Simulation summary

compound, system, theory, remark, result
Ru(dmbd) adsorbed on Ru(0001), "dmbd: 2,3-dimethylbutadiene", rev-vdW-DF2, this method missed its lab check, formation energy w.r.t. Ru(s) + CH4(g) + H2(g) 4.76 eV
CH2NCHC adsorbed on the Co/Si termination of CoSi(100), -, rev-vdW-DF2, this method missed its lab check, "ΔE_f (vs. CH4(g), NH3(g), H2(g)) 4.03 eV"
interstitial molecular O2 in amorphous indium zinc oxide (In:Zn = 1:2), "relative to O2 in the gas phase, Fermi level at the CBM, averaged over positions next to voids", DD-PBE0, "a learned potential made the glass; not checked against measurements, and a related check on crystals missed; without dispersion", defect formation energy E^f[X^q] for q = 0 1.35 eV; defect formation energy E^f[X^q] for q = -1 0.32 eV; defect formation energy E^f[X^q] for q = -2 -0.35 eV
"CH2NH2/NiSi(010) (Ni/Si-terminated, axis convention b < a < c)", -, RPBE//rev-vdW-DF2, the same calculation in rev-vdW-DF2 missed its lab check, "ΔE_f (vs. CH4(g), NH3(g), H2(g)) 0.56 eV"
N_O in low-density a-InGaZnO4 (5.24 g/cm³), "oxygen position formerly bound to zinc (2.00 Å) and indium (2.04, 2.05 Å), electron chemical potential at the CBM, atomic references ½N2 and ½O2", DD-PBE0, "a learned potential made the glass; not checked against measurements, and a related check on crystals missed; a single hole may be bound too weakly; one site in one model", defect formation energy E^f[X^q] for q = 0 4.47 eV
adsorbed MoCl on Mo(321), -, rev-vdW-DF2, "this method missed its lab check; some starts fell apart, so it may be short-lived", formation energy w.r.t. Mo(s) + HCl(g) + H2(g) -1.83 eV
N occupying the oxygen site in amorphous 3:2:1 In-Ga-Zn oxide, "in place of an O atom that was bonded to Ga at 1.85 and 1.97 Å and In at 2.25 and 2.63 Å, Fermi level at the bottom of the conduction band, with 1/2 N2 and 1/2 O2 as references", DD-PBE0, "a learned potential made the glass; not checked against measurements, and a related check on crystals missed; one site in one model; includes a lasting rearrangement of the glass", defect formation energy E^f[X^q] for q = -1 2.95 eV
"O_i defect in amorphous In-Ga oxide, cation ratio In:Ga = 1:1", "at a site where it rests at charge 0 as a peroxide ion, with O bonded to Ga at 1.95 Å, and O bonded to Ga at 1.92 Å, Ga at 1.96 Å, Fermi level at the conduction band minimum, against ½O2", DD-PBE0, "a learned potential made the glass; not checked against measurements, and a related check on crystals missed; one site in one model", defect formation energy E^f[X^q] for q = 0 0.95 eV; defect formation energy E^f[X^q] for q = -2 -1.75 eV